Ge substituting for one Ti atom at a depth of 5.1 Å in Si/Ti-terminated TiSi(210), axes b < c < a; rev-vdW-DF2; vertical offset of Ge above the highest atoms of the clean substrate: -5.27 angstrom; distance of Ge from the ideal lattice position: 0.34 angstrom; distance from the germanium atom to its nearest silicon neighbor: 2.41 angstrom; QTAIM charge of Ge: -0.08 e; Δr_max (host atoms): 0.18 angstrom